DFT results

Stillinger-Weber (force field) gives monoclinic ZnHg3Cd4Te8 (space group No. 5) an isotropic aggregate V_S of 1.638 km s⁻¹ and an elastic Debye temperature θ_D of 170.1 K.
MACE-MPA-0 (machine-learned potential) predicts that IrPd3 (space group Pm-3m) has an isotropic aggregate V_S of 2.353 km s⁻¹ and an elastic Debye temperature θ_D of 318.8 K.
MACE-MPA-0 (machine-learned potential) predicts that monoclinic CaMgMn3O8 (space group No. 8) has an isotropic aggregate V_S of 3.544 km s⁻¹ and an elastic Debye temperature θ_D of 525.2 K.
SevenNet-l3i5 (machine-learned potential) predicts that Be4La2YScO10 (space group P1) has an isotropic aggregate V_S of 3.515 km s⁻¹ and an elastic Debye temperature θ_D of 518.7 K.
MACE-MPA-0 (machine-learned potential) gives MgZnCd2O4 (space group Cmc21) an isotropic aggregate V_S of 2.271 km s⁻¹ and an elastic Debye temperature θ_D of 312.9 K.
DFT-PBE gives orthorhombic YAlIn2N4 (space group No. 65) an isotropic aggregate V_S of 3.634 km s⁻¹ and an elastic Debye temperature θ_D of 522.1 K.
PET-OMAD-S (machine-learned potential) predicts that TiSn3S4TeSe3 (space group Cm) has an isotropic aggregate V_S of 1.992 km s⁻¹ and an elastic Debye temperature θ_D of 227.5 K.
Stillinger-Weber (force field) predicts that CdHg3SeTe3 (space group Cm) has an isotropic aggregate V_S of 1.499 km s⁻¹ and an elastic Debye temperature θ_D of 157.3 K.
DFT (r2SCAN) predicts that In2GaAlSb2As2 (space group Pmm2) has an isotropic aggregate V_S of 2.429 km s⁻¹ and an elastic Debye temperature θ_D of 262.8 K.
PET-OMAD-S (machine-learned potential) predicts that triclinic Cd6Zn4S6TeSe3 (space group No. 1) has an isotropic aggregate V_S of 2.007 km s⁻¹ and an elastic Debye temperature θ_D of 232.4 K.
MACE-MPA-0 (machine-learned potential) predicts that cubic Eu4SeS3 (space group No. 221) has an isotropic aggregate V_S of 2.351 km s⁻¹ and an elastic Debye temperature θ_D of 261.1 K.
Tersoff (force field) gives cubic Si7Ge (space group No. 215) an isotropic aggregate V_S of 4.391 km s⁻¹ and an elastic Debye temperature θ_D of 532.7 K.
PET-OMat-S (machine-learned potential) gives Cs3RbGa4S8 (space group C2) an isotropic aggregate V_S of 1.355 km s⁻¹ and an elastic Debye temperature θ_D of 141.3 K.
PET-OMat-S (machine-learned potential) predicts that monoclinic InGaAl2Se2S4 (space group No. 6) has an isotropic aggregate V_S of 1.899 km s⁻¹ and an elastic Debye temperature θ_D of 214.4 K.
MACE-MPA-0 (machine-learned potential) gives trigonal CsScMoWO8 (space group No. 156) an isotropic aggregate V_S of 2.084 km s⁻¹ and an elastic Debye temperature θ_D of 245.8 K.
MACE-MPA-0 (machine-learned potential) gives triclinic TaNb2WO8 (space group No. 2) (remark: doubtful: it relaxed to a cell whose proportions differ from the given one's by over 8%) an isotropic aggregate V_S of 2.673 km s⁻¹ and an elastic Debye temperature θ_D of 386.6 K.
PET-OMat-S (machine-learned potential) predicts that Zr3TiCo4Sb4 (space group P-43m) has an isotropic aggregate V_S of 3.152 km s⁻¹ and an elastic Debye temperature θ_D of 394.4 K.
SevenNet-l3i5 (machine-learned potential) gives orthorhombic YCo2Ni2B (space group No. 21) an isotropic aggregate V_S of 2.693 km s⁻¹ and an elastic Debye temperature θ_D of 389.6 K.
Stillinger-Weber (force field) predicts that triclinic Cd4ZnHgSSe5 (space group No. 1) has an isotropic aggregate V_S of 2.251 km s⁻¹ and an elastic Debye temperature θ_D of 250.5 K.
PET-MAD-S 1.6 (machine-learned potential) gives orthorhombic CaZnCu4 (space group No. 65) an isotropic aggregate V_S of 2.500 km s⁻¹ and an elastic Debye temperature θ_D of 336.1 K.
PET-MAD-S 1.6 (machine-learned potential) gives cubic Cu3AgBr4 (space group No. 215) an isotropic aggregate V_S of 1.105 km s⁻¹ and an elastic Debye temperature θ_D of 129.2 K.
MACE-MPA-0 (machine-learned potential) predicts that trigonal ZnCd7Te8 (space group No. 156) has an isotropic aggregate V_S of 1.524 km s⁻¹ and an elastic Debye temperature θ_D of 154.4 K.
SevenNet-l3i5 (machine-learned potential) gives tetragonal BaSrCu4O4 (space group No. 119) an isotropic aggregate V_S of 2.035 km s⁻¹ and an elastic Debye temperature θ_D of 269.7 K.
PET-OMat-S (machine-learned potential) predicts that rhombohedral K2Pb3P (space group No. 166) (remark: doubtful: it relaxed to a cell whose proportions differ from the given one's by over 8%) has an isotropic aggregate V_S of 1.424 km s⁻¹ and an elastic Debye temperature θ_D of 147.3 K.
DFT-PBEsol gives CaSbAsO6 (space group P312) an isotropic aggregate V_S of 3.463 km s⁻¹ and an elastic Debye temperature θ_D of 495.2 K.
MACE-MPA-0 (machine-learned potential) gives orthorhombic Cu6SbAsSe8 (space group No. 38) an isotropic aggregate V_S of 1.678 km s⁻¹ and an elastic Debye temperature θ_D of 198.2 K.
MACE-MPA-0 (machine-learned potential) gives cubic MgZnAl4O8 (space group No. 216) an isotropic aggregate V_S of 4.992 km s⁻¹ and an elastic Debye temperature θ_D of 775.5 K.
PET-MAD-S 1.6+D3(BJ) (machine-learned potential) gives monoclinic Sc4In2GaAlN8 (space group No. 8) an isotropic aggregate V_S of 4.783 km s⁻¹ and an elastic Debye temperature θ_D of 713.5 K.
DFT-PBE predicts that orthorhombic GaAlAsP (space group No. 24) has an isotropic aggregate V_S of 3.424 km s⁻¹ and an elastic Debye temperature θ_D of 402.4 K.
r²SCAN+rVV10 gives orthorhombic AlNbO4 (space group No. 60) an isotropic aggregate V_S of 4.922 km s⁻¹ and an elastic Debye temperature θ_D of 759.5 K.
DFT-PBEsol gives orthorhombic TaMoC2 (space group No. 44) an isotropic aggregate V_S of 4.099 km s⁻¹ and an elastic Debye temperature θ_D of 614.4 K.
PET-MAD-S 1.6 (machine-learned potential) gives In6P2As3Sb (space group Cm) an isotropic aggregate V_S of 2.198 km s⁻¹ and an elastic Debye temperature θ_D of 239.4 K.